Computed values

a-InZnO (In:Zn = 2:1), In atom (bonded to 6 O at 2.08 to 2.43 Å), defect-free, quenched sample 4
functional: LAK on r2SCAN geometries
remark: such values missed their lab check, which had only other elements; a learned potential made the glass
C_Q (e²qQ/h) of ¹¹⁵In: -272 MHz

a-In2O3, In atom (neighbours O at 2.12, 2.12, 2.14, 2.20, 2.25 and 2.38 Å; nearest metal In at 3.32 Å; 2.42 Å from the defect) at interstitial H (charge +1; as a hydroxyl; nearest metals In at 2.4 Å, In at 2.6 Å, In at 2.7 Å, In at 2.9 Å and In at 3.0 Å)
functional: DFT (r2SCAN)
remark: such values missed their lab check, which had only other elements; a learned potential made the glass
C_Q (e²qQ/h) of ¹¹⁵In: 173 MHz
electric field gradient asymmetry parameter: 0.54

amorphous oxide with a metal composition of In:Ga:Zn = 2:1:3, In atom (bonded to 6 O at 2.06 to 2.31 Å), defect-free, quenched sample 6
functional: LAK on r2SCAN geometries
remark: such values missed their lab check, which had only other elements; a learned potential made the glass
C_Q (e²qQ/h) of ¹¹⁵In: -163 MHz

amorphous In-Ga-Zn oxide (In:Ga:Zn = 1:1:2), In atom (bonded to 5 O; 3.02 Å from the defect) at interstitial H (charge +1; as a hydroxyl; nearest metals Zn at 2.4 Å, In at 2.6 Å, In at 2.7 Å, Zn at 2.9 Å and Zn at 3.0 Å)
functional: HSE06 on r2SCAN geometries
remark: such values missed their lab check, which had only other elements; a learned potential made the glass
C_Q (e²qQ/h) of ¹¹⁵In: 226 MHz

amorphous In-Zn oxide (In:Zn = 5:1), In atom (bonded to 6 O at 2.07 to 2.28 Å), defect-free, quenched sample 3
functional: LAK on r2SCAN geometries
remark: such values missed their lab check, which had only other elements; a learned potential made the glass; the sign means little, as η is near 1
C_Q (e²qQ/h) of ¹¹⁵In: 144 MHz

a-InGaO (In:Ga = 3:1), In atom (bonded to 5 O; 3.99 Å from the defect) at interstitial H (charge -1; as H on metal; nearest metals In at 2.0 Å, In at 2.1 Å, In at 2.1 Å, In at 2.4 Å and In at 4.0 Å)
functional: DFT (r2SCAN)
remark: such values missed their lab check, which had only other elements; a learned potential made the glass; usually not the lowest form at this charge
C_Q (e²qQ/h) of ¹¹⁵In: -190 MHz
electric field gradient asymmetry parameter: 0.83

amorphous In-Ga oxide (In:Ga = 1:1), In atom (bonded to 5 O; 3.84 Å from the defect) (the lower in coupling of 2 such) at an O vacancy holding one H (charge +1; as H on metal; the missing O was bonded to 1 In and 2 Ga; nearest metals Ga at 1.6 Å, In at 2.1 Å, Ga at 2.1 Å, In at 3.5 Å and Ga at 3.7 Å)
functional: LAK on r2SCAN geometries
remark: such values missed their lab check, which had only other elements; a learned potential made the glass
C_Q (e²qQ/h) of ¹¹⁵In: 137 MHz

a-InGaO (In:Ga = 2:1), In atom (bonded to 5 O; to 6 O without the defect; 2.61 Å from the defect) at an O vacancy holding two H (charge +2; as one H on metal and a hydroxyl; the missing O was bonded to 1 In and 2 Ga; nearest metals Ga at 1.8 Å, Ga at 2.0 Å, In at 2.6 Å, In at 3.3 Å and In at 3.3 Å)
functional: HSE06 on r2SCAN geometries
remark: such values missed their lab check, which had only other elements; a learned potential made the glass; includes a lasting rearrangement of the glass
C_Q (e²qQ/h) of ¹¹⁵In: 188 MHz

amorphous oxide with a metal composition of In:Ga:Zn = 1:3:2, In atom (bonded to 6 O; 3.65 Å from the defect) at an O vacancy (charge 0; the missing O was bonded to 3 Ga; nearest metals Ga at 1.6 Å, Ga at 2.5 Å, Zn at 2.6 Å, Ga at 2.6 Å and Ga at 3.3 Å)
functional: HSE06 on r2SCAN geometries
remark: such values missed their lab check, which had only other elements; a learned potential made the glass
C_Q (e²qQ/h) of ¹¹⁵In: -192 MHz

amorphous oxide with a metal composition of In:Ga:Zn = 5:1:6, In atom (neighbours O at 2.15, 2.18, 2.20, 2.23 and 2.27 Å; H at 1.96 Å; nearest metal Zn at 3.01 Å; 1.96 Å from the defect) at an O vacancy holding one H (charge +1; as H on metal; the missing O was bonded to 3 In; nearest metals In at 2.1 Å, In at 2.3 Å, In at 2.5 Å, Zn at 3.4 Å and In at 3.5 Å)
functional: DFT (r2SCAN)
remark: such values missed their lab check, which had only other elements; a learned potential made the glass
C_Q (e²qQ/h) of ¹¹⁵In: 140 MHz
electric field gradient asymmetry parameter: 0.18

amorphous oxide with a metal composition of In:Ga:Zn = 10:1:1, In atom (with a share of the trapped electrons; neighbours O at 2.09, 2.20, 2.31 and 2.32 Å; nearest metal In at 2.89 Å; 2.71 Å from the defect) at interstitial H (charge -1; as a hydroxyl; nearest metals Ga at 2.5 Å, In at 2.7 Å, In at 2.9 Å, In at 2.9 Å and In at 2.9 Å)
functional: DFT (r2SCAN)
remark: such values missed their lab check, which had only other elements; a learned potential made the glass; metals trap two of the electrons, and in HSE06 such forms are almost never as stable as charge +1
C_Q (e²qQ/h) of ¹¹⁵In: -382 MHz
electric field gradient asymmetry parameter: 0.19

amorphous oxide with a metal composition of In:Ga:Zn = 4:1:1, In atom (bonded to 6 O at 2.06 to 2.44 Å), defect-free, quenched sample 7
functional: r2SCAN with semicore states
remark: such values missed their lab check, which had only other elements; a learned potential made the glass; the sign means little, as η is near 1
C_Q (e²qQ/h) of ¹¹⁵In: 175 MHz

a-InGaZnO4, In atom (with a share of the trapped electrons; neighbours O at 2.06, 2.20 and 2.30 Å; nearest metal Zn at 2.64 Å; 3.51 Å from the defect) at interstitial H (charge -1; as a hydroxyl; nearest metals Ga at 2.6 Å, Ga at 2.7 Å, In at 2.9 Å, Ga at 3.0 Å and Ga at 3.4 Å)
functional: HSE06 on r2SCAN geometries
remark: such values missed their lab check, which had only other elements; a learned potential made the glass; metals trap two of the electrons, and in HSE06 such forms are almost never as stable as charge +1; includes a lasting rearrangement of the glass
C_Q (e²qQ/h) of ¹¹⁵In: 410 MHz
electric field gradient asymmetry parameter: 0.83

amorphous oxide with a metal composition of In:Ga:Zn = 3:1:1, In atom (bonded to 5 O; 3.71 Å from the defect) at an O vacancy with one H 3.9 Å away (charge -1; as H on metal; the missing O was bonded to 2 In and 1 Zn; the metals nearest to the vacant site are Ga at 1.1 Å, Zn at 1.8 Å, Zn at 2.0 Å, In at 3.3 Å and Zn at 3.4 Å)
functional: DFT (r2SCAN)
remark: such values missed their lab check, which had only other elements; a learned potential made the glass; it may ionize in a larger cell; metals trap two of the electrons, and in HSE06 such forms are almost never as stable as charge +1
C_Q (e²qQ/h) of ¹¹⁵In: -338 MHz
electric field gradient asymmetry parameter: 0.25

a-InZnO (In:Zn = 1:2), In atom (with a share of the trapped electrons; neighbours O at 2.09, 2.19, 2.23 and 2.26 Å; nearest metal Zn at 2.94 Å; 1.9 Å from the defect) at an O vacancy (charge 0; the missing O was bonded to 1 In and 2 Zn; nearest metals Zn at 1.6 Å, Zn at 1.6 Å, In at 1.9 Å, Zn at 3.3 Å and Zn at 3.4 Å)
functional: DFT (r2SCAN)
remark: such values missed their lab check, which had only other elements; a learned potential made the glass
C_Q (e²qQ/h) of ¹¹⁵In: 323 MHz
electric field gradient asymmetry parameter: 0.20

amorphous oxide with a metal composition of In:Ga:Zn = 3:2:1, In atom (bonded to 5 O; to 6 O without the defect; 2.89 Å from the defect) at interstitial H (charge -1; as a hydroxyl; nearest metals Ga at 2.5 Å, Ga at 2.6 Å, Ga at 2.6 Å, In at 2.8 Å and In at 2.8 Å)
functional: HSE06 on r2SCAN geometries
remark: such values missed their lab check, which had only other elements; a learned potential made the glass; it may ionize in a larger cell; metals trap two of the electrons, and in HSE06 such forms are almost never as stable as charge +1; includes a lasting rearrangement of the glass
C_Q (e²qQ/h) of ¹¹⁵In: 184 MHz

a-InZnO (In:Zn = 1:1), In atom (bonded to 6 O; 3.47 Å from the defect) at interstitial H (charge -1; as a hydroxyl; nearest metals In at 2.6 Å, In at 2.7 Å, In at 3.2 Å, In at 3.2 Å and In at 3.4 Å)
functional: LAK on r2SCAN geometries
remark: such values missed their lab check, which had only other elements; a learned potential made the glass; it may ionize in a larger cell; metals trap two of the electrons, and in HSE06 such forms are almost never as stable as charge +1
C_Q (e²qQ/h) of ¹¹⁵In: -172 MHz

a-InGaO (In:Ga = 1:2), In atom (bonded to 6 O; to 5 O without the defect; 2.61 Å from the defect) at interstitial H (charge +1; as a hydroxyl; nearest metals Ga at 2.5 Å, In at 2.6 Å, Ga at 2.7 Å, Ga at 2.8 Å and In at 3.2 Å)
functional: HSE06 on r2SCAN geometries
remark: such values missed their lab check, which had only other elements; a learned potential made the glass
C_Q (e²qQ/h) of ¹¹⁵In: 343 MHz

a-InZnO (In:Zn = 1:3), In atom (bonded to 5 O; 3.63 Å from the defect) at an O vacancy with one H 3.2 Å away (charge -1; as H on metal; the missing O was bonded to 4 Zn; the metals nearest to the vacant site are Zn at 1.5 Å, Zn at 1.6 Å, Zn at 2.0 Å, Zn at 2.7 Å and Zn at 3.2 Å)
functional: LAK on r2SCAN geometries
remark: such values missed their lab check, which had only other elements; a learned potential made the glass; it may ionize in a larger cell; metals trap two of the electrons, and in HSE06 such forms are almost never as stable as charge +1
C_Q (e²qQ/h) of ¹¹⁵In: -185 MHz